| compound | space group | case | functional | result | measured |
|---|---|---|---|---|---|
| Ba2OBrI | C2/m | - | r2SCAN | theoretical density 4.230 g/cc; unit cell dimension a 16.73 angstrom; length of lattice vector b 4.677 angstrom; unit-cell edge length c 10.01 angstrom; angle between the a and c axes of the conventional cell 94.47 degrees; mean radius of the first coordination shell around the barium site 2.556 angstrom | - |
| ZrZnAg | I4mm | - | r2SCAN | theoretical density 8.184 g/cc; mean nearest-neighbor separation 2.767 angstrom; unit cell dimension a 3.103 angstrom; unit-cell edge length c 11.15 angstrom; average distance from the Zn site to its 10 nearest neighbors 2.858 angstrom | - |
| ZrNbB4 | Immm | - | r2SCAN | theoretical density 6.469 g/cc; mean nearest-neighbor separation 2.030 angstrom; unit cell dimension a 3.137 angstrom; length of lattice vector b 5.418 angstrom; unit-cell edge length c 6.869 angstrom; average distance from the Nb site to its 12 nearest neighbors 2.493 angstrom | - |
| SnGe2Si2C | P1 | - | r2SCAN | theoretical density 4.800 g/cc; mean nearest-neighbor separation 2.121 angstrom; unit cell dimension a 6.523 angstrom; length of lattice vector b 6.529 angstrom; unit-cell edge length c 6.571 angstrom; average bond length from Ge to its 2 closest atoms 2.311 angstrom | - |
| PVO4 | I41/amd | - | r2SCAN | theoretical density 4.121 g/cc; mean nearest-neighbor separation 1.627 angstrom; unit cell dimension a 6.392 angstrom; unit-cell edge length c 5.756 angstrom; average distance from the P site to its 8 nearest neighbors 2.281 angstrom | - |
| CaLaGa2Si2 | P-3m1 | - | r2SCAN | theoretical density 4.691 g/cc; mean nearest-neighbor separation 2.654 angstrom; average bond length from Ga to its 3 closest atoms 2.402 angstrom | - |
| SrPtGe2Si | I4mm | - | r2SCAN | theoretical density 7.632 g/cc; mean nearest-neighbor separation 2.621 angstrom; unit cell dimension a 4.471 angstrom; unit-cell edge length c 9.929 angstrom; average distance from the Pt site to its 5 nearest neighbors 2.498 angstrom | - |
| Ca2Pd2Ru2Si3Ge | C2 | - | r2SCAN | theoretical density 6.296 g/cc; mean nearest-neighbor separation 2.547 angstrom; unit cell dimension a 5.807 angstrom; length of lattice vector b 10.20 angstrom; unit-cell edge length c 5.809 angstrom; angle between the a and c axes of the conventional cell 90.25 degrees | - |
| YZr2Cu | P4mm | - | r2SCAN | theoretical density 6.227 g/cc; mean nearest-neighbor separation 2.935 angstrom; unit cell dimension a 3.294 angstrom; unit-cell edge length c 8.231 angstrom; average distance from the Cu site to its 4 nearest neighbors 2.785 angstrom | - |
| ordered Sc0.75Ga0.25N | Pmmm | - | r2SCAN | theoretical density 4.912 g/cc; mean nearest-neighbor separation 2.201 angstrom; unit cell dimension a 3.146 angstrom; length of lattice vector b 4.485 angstrom; unit-cell edge length c 6.245 angstrom; average distance from the Ga site to its 6 nearest neighbors 2.202 angstrom | - |
| NaPSSe2 | Immm | - | HSE06 | theoretical density 2.798 g/cc; mean nearest-neighbor separation 2.340 angstrom; unit cell dimension a 7.368 angstrom; length of lattice vector b 8.534 angstrom; unit-cell edge length c 9.209 angstrom; average distance from the Na site to its 10 nearest neighbors 3.511 angstrom | - |
| sulfur | Cmme | - | HSE06+D3 | theoretical density 2.044 g/cc; mean nearest-neighbor separation 1.860 angstrom; unit cell dimension a 3.849 angstrom; length of lattice vector b 10.10 angstrom; unit-cell edge length c 5.357 angstrom; mean radius of the first coordination shell around the sulfur site 1.860 angstrom | S (phase not stated): density 2 g/cm³ (293 K, roll sulfur) |
| Cu2CdSnTe3S | Cm | - | r2SCAN | theoretical density 5.781 g/cc; mean nearest-neighbor separation 2.470 angstrom; unit cell dimension a 8.593 angstrom; length of lattice vector b 8.616 angstrom; unit-cell edge length c 7.340 angstrom; angle between the a and c axes of the conventional cell 125.2 degrees | - |
| MoIr5Al4 | P4/mmm | - | PBEsol | theoretical density 14.23 g/cc; mean nearest-neighbor separation 2.589 angstrom; unit cell dimension a 2.907 angstrom; unit-cell edge length c 16.08 angstrom; average distance from the Mo site to its 12 nearest neighbors 2.808 angstrom | - |
| half-Heusler TiPtGe | - | (110) plane strained biaxially by +1.5% | r2SCAN | theoretical density 9.787 g/cc; mean nearest-neighbor separation 2.578 angstrom; shortest bond length from Ge to its first coordination sphere 2.580 angstrom; distance from Ge to its farthest first-shell neighbor 2.603 angstrom; (110) out-of-plane strain -1.292 % | - |
| Ta3Ga | Pm-3n | - | r2SCAN | theoretical density 14.76 g/cc; mean nearest-neighbor separation 2.659 angstrom; unit cell dimension a 5.166 angstrom; average distance from the Ta site to its 14 nearest neighbors 3.002 angstrom | - |